{"compound": "HfCoGe₂Si₂", "space_group": "R3m", "method": "SCAN+rVV10", "V/N [Å³/atom]": 15.7}